DFT results

* ordered W<sub>0.5</sub>Mo<sub>0.5</sub>Se<sub>2</sub>, two-dimensional structure, +1% biaxial strain in its plane: MACE-MPA-0 (machine-learned potential) lowest optical phonon at the zone centre (negative if imaginary) 100.9 cm⁻¹
* Ge2SbAlS5, nanosheet, -0.8% equibiaxial in-plane strain: RPBE (remark: doubtful) ionization potential 4.5 eV
* GeS<sub>2</sub>, two-dimensional structure: PBEsol lattice constant a 3.461 Å, mean distance to the nearest neighbour 2.242 Å, height between the outermost atoms 2.852 Å, shortest distance from S to its first shell of neighbours 2.242 Å, longest distance from S to its first shell of neighbours 2.242 Å
* Hf<sub>3</sub>Zr<sub>2</sub>C<sub>4</sub>N in Cm, #8, -3% biaxial strain in the (100) plane: PBEsol volume 12 Å³/atom
* ordered Ga<sub>0.75</sub>Al<sub>0.25</sub>N in P3m1, #156, -0.8% uniaxial strain along [0001]: PBEsol electron effective mass 0.21 m_e
* CaF2-type NiSi<sub>2</sub>: PET-OMat-S (machine-learned potential) longitudinal speed of sound in a polycrystal 6.375 km/s, transverse speed of sound in a polycrystal 2.871 km/s, elastic Debye temperature 406.5 K
* Nb-W compound NbW<sub>2</sub> in P-3m1, #164: PBEsol volume 17 Å³/atom
* WAsBr, sheet, -1% biaxial strain in its plane: r2SCAN work function 4.5 eV
* ordered In<sub>0.5</sub>Al<sub>0.5</sub>Sb in P3m1, #156, -1.2% biaxial strain in the (0001) plane: PBE (remark: without LO-TO splitting) highest zone-center phonon 299 cm-1
* ordered Hf<sub>0.5</sub>Ti<sub>0.5</sub>O<sub>2</sub> in Pmn2<sub>1</sub>, #31, at 6 GPa: vdW-DF-C09 theoretical band gap 2.1 eV [experiment: Hf0.5Ti0.5O2 (orthorhombic, Pbcn): optical gap = 3.42 eV (nanostructure, nanocrystalline sputtered film, allowed indirect transition, optical transmission)]
* Tb-Ni-Sn compound Tb<sub>2</sub>Ni<sub>3</sub>Sn<sub>9</sub> in Cmcm, #63: PBE lattice constant a 14.05 Å, lattice constant b 7.851 Å, lattice constant c 11.46 Å
* HfO2 in P42/nmc: PW91 theoretical smallest direct gap 4.824 eV [experiment: HfO2 (phase not stated): smallest direct gap = 5.9 eV]
* Ga<sub>2</sub>B<sub>2</sub>N<sub>3</sub>P in Pmm2, #25, on the lattice of Al2B2N3P: rev-vdW-DF2 mean distance to the nearest neighbour 1.686 Å, mean distance from the Ga site to its 3 nearest neighbours 1.744 Å
* alpha-V<sub>2</sub>O<sub>5</sub>, -1.2% biaxial strain in the (001) plane: MACE-MPA-0+D3(BJ) (machine-learned potential) energy relative to the unstrained cell 2.665 meV/atom, mean in-plane stress, positive in tension -2.654 GPa
* pyrite-type TiO<sub>2</sub> in Pa-3, #205: GFN1-xTB (tight binding) shear modulus (Hill average) 65.16 GPa, Young's modulus (Hill average) 171.8 GPa, elastic constant C11 221.6 GPa, elastic constant C12 125.5 GPa, elastic constant C44 79.89 GPa, Poisson's ratio (Hill average) 0.318 [experiment: TiO2 (phase not stated): shear modulus = 113 GPa (polycrystal, 298 K), Young's modulus = 280 GPa (typical, dense ceramic), Poisson's ratio = 0.28 (polycrystal, 298 K)]
* InAlB<sub>2</sub>N<sub>4</sub> in Pm, #6: r2SCAN hole mass (harmonic mean over directions) 0.636 m_e